DFT results

LaNi2P2 (I4/mmm) was studied in BEEF-vdW (remark: without LO-TO splitting), where its highest optical phonon frequency at Γ equals 309 cm⁻¹. ZnMg₄S₅ (R3m) (using the Mg₄ZnSe₅ cell parameters) was studied in r²SCAN, where its ε_s equals 9. Within BEEF-vdW, Pd₅Ge (C2/m) is found to have a ΔE_f of -0.3 eV atom⁻¹. Within optB88-vdW, NiAs-type titanium monoarsenide (external pressure of 6 GPa) is found to have a mean density of states in a window of roughly ±0.2 eV centred on E_F of 0.811 states/eV per atom and a mean magnitude of the group velocity on the Fermi surface of 2.951 10⁵ m/s. Within HSE, SnAg₂BeO₄ (I4̄) (remark: doubtful: it includes the strain energy of another functional's geometry) is found to have a ΔE_f of -1.2 eV atom⁻¹. magnesium metastannate (MgSnO₃) (Amm2) was studied in HSE, where its maximum phonon frequency at Γ (simulation cell) equals 776.6 cm⁻¹. MgAgCsTe₂ (I4̄m2) (+1.5% [100] uniaxial strain) was studied in r²SCAN, where its lowest optical phonon frequency at Γ (imaginary shown as negative) equals 41.69 cm⁻¹, its mean high-frequency relative permittivity equals 5.365 and its n_avg (long-wavelength limit, mean over directions) equals 2.316. Within PET-OMat-S+D3(BJ) (machine-learned potential), HfTi2SiC4 (P3m1) is found to have a lowest optical phonon frequency at Γ (imaginary shown as negative) of 67.96 cm⁻¹. Na₂SiSeO₆ (R3) (biaxial ε_∥ = +1.5%, (112̄0) plane) was studied in GGA-PBEsol, where its strain energy per atom equals 2.913 meV atom⁻¹ and its mean in-plane normal stress in the tension-positive convention equals 2.838 GPa. HIrSSe (R3m) was studied in GGA-PBEsol, where its mean atomic volume equals 18 Å^3/atom. Within r2SCAN+D3(BJ)-ATM, Zr₃S₅Te (P3m1) is found to have a mean atomic volume of 24 Å^3/atom. Within DFT-LDA, LuTaO4 (I41/a) (remark: doubtful: it includes the strain energy of another functional's geometry) is found to have a ΔE_f of -3.6 eV atom⁻¹. AlTa₈ (I4/mmm) (biaxial ε_∥ = +1%, (001) plane) was studied in HSE, where its mean atomic volume equals 18 Å^3/atom. Within PET-OMat-S (machine-learned potential), Co2PtPdSi2 (P4mm) (remark: without LO-TO splitting) is found to have a highest optical phonon frequency at Γ of 416 cm⁻¹. Be₄NaAs₃ (R3̄m) was studied in GGA-PBEsol, where its mean atomic volume equals 16 Å^3/atom. Sc₄AsSe₃ (Cmmm) (biaxial ε_∥ = +2%, (001) plane) was studied in HSE, where its lowest optical phonon frequency at Γ (imaginary shown as negative) equals 82.07 cm⁻¹. Within GGA-PBEsol, scandium monosilicate (Sc₂SiO₅) (I4₁/amd) is found to have an ε_s of 15. Zn₂Mg₃Te₅ (I4̄m2) (+2.25% [001] uniaxial strain) was studied in DFT-LDA, where its strain energy per atom equals 1.620 meV atom⁻¹ and its longitudinal stress in uniaxial tension (+) or compression (−) equals 0.777 GPa. Within r²SCAN, VRuTaN₃ (P3) is found to have a volumetric mass density of 9.957 g/cm3, a mean NN distance of 2.024 Å, a unit cell dimension a of 5.098 Å, a c lattice constant of 5.558 Å and a mean first-shell distance at the Ru site of 2.090 Å. Au4Te2SeS (Cm) was studied in PET-MAD-S 1.6 (machine-learned potential), where its mean atomic volume equals 26 Å^3/atom. Within GGA-PBEsol, AlKCs₂H₆ (Fm3̄m) (remark: without LO-TO splitting) is found to have a highest optical phonon frequency at Γ of 1490 cm⁻¹. Within GGA-PBEsol, cesium hexafluoroiodate(V) (CsIF₆) (R3̄) is found to have a mean atomic volume of 20 Å^3/atom. Within r²SCAN, V2Cu3Zn (P4/mmm) is found to have a mean atomic volume of 12 Å^3/atom. MnCu₂SiS₃Te (Cm) was studied in PET-OMat-S (machine-learned potential) (remark: not the ground state), where its G_VRH equals 27.47 GPa, its aggregate Young's modulus Y (VRH) equals 72.46 GPa, its Voigt-Reuss-Hill Poisson ratio ν_VRH equals 0.319, its polycrystalline longitudinal sound velocity equals 4.843 km/s, its aggregate shear-wave velocity V_S equals 2.497 km/s and its Debye characteristic temperature from elastic data equals 304.4 K.